Calculated properties

formula & space group & case & theory & remark & result \\
\hline
trigonal KMoOsO$_{6}$ & #162 & - & PBEsol & - & density of states within about 0.4 eV of the Fermi energy 0.461 states/eV per atom; spin polarization near the Fermi level 5.65 %; largest local magnetic moment (spin contribution) 0.196 μB \\
pyrite-type palladium disulfide & - & at 4 GPa & r²SCAN & - & density of states within about 0.4 eV of the Fermi energy 0.537 states/eV per atom \\
Ni9ZnSb2 & I4/mmm & I4/mmm order with 56% unlike pairs & PBEsol & - & density of states within about 0.4 eV of the Fermi energy 0.835 states/eV per atom; ΔE relative to the P4/mmm configuration -5.578 meV atom⁻¹ \\
orthorhombic Mn$_{5}$FeC$_{2}$ & #31 & at 2 GPa & MS0 & - & density of states within about 0.4 eV of the Fermi energy 1.045 states/eV per atom \\
trigonal Nb$_{10}$Pb$_{7}$ & #162 & - & TM & - & density of states within about 0.4 eV of the Fermi energy 0.641 states/eV per atom \\
cubic Hf$_{4}$Ag$_{3}$AuCu$_{16}$ & #215 & at 3 GPa & r²SCAN & - & density of states within about 0.4 eV of the Fermi energy 0.414 states/eV per atom \\
orthorhombic Yb$_{3}$Ag$_{2}$HgGe$_{3}$ & #44 & - & MS-PBEl & - & density of states within about 0.4 eV of the Fermi energy 0.480 states/eV per atom \\
cubic gallium(III) antimonide & #205 & -1.6% biaxial strain in the (111) plane & MS1 & - & density of states within about 0.4 eV of the Fermi energy 0.182 states/eV per atom \\
trigonal ZrMoSi$_{2}$C$_{4}$ & #156 & P3m1 order with 30% unlike pairs & PBEsol & doubtful: the average over energy may be far from the value at the Fermi level itself, and can even change the other way & density of states within about 0.4 eV of the Fermi energy 0.356 states/eV per atom \\
orthorhombic FePt$_{2}$Zn & #47 & spins parallel & AM05 & - & density of states within about 0.4 eV of the Fermi energy 0.620 states/eV per atom; spin polarization near the Fermi level -55.76 %; largest local magnetic moment (spin contribution) 3.003 μB \\
monoclinic HfTa$_{2}$Pt$_{2}$S$_{10}$ & #12 & - & rev-vdW-DF2 & - & density of states within about 0.4 eV of the Fermi energy 0.289 states/eV per atom \\
tetragonal Sc$_{2}$IrCo & #141 & - & optPBE-vdW & - & density of states within about 0.4 eV of the Fermi energy 0.409 states/eV per atom; spin polarization near the Fermi level 15.34 %; largest local magnetic moment (spin contribution) 0.433 μB \\